Computed values

## adatom of phosphorus on the IrSi(011) surface terminated by silicon atoms, axes b < a < c, 1.3 P atoms/nm², most stable site
rev-vdW-DF2 results
height of P above the clean surface's top atoms: 0.88 Å
distance from P to the nearest Ir: 2.33 Å
distance from P to the nearest Si: 2.65 Å
Bader charge of P: 0.08 e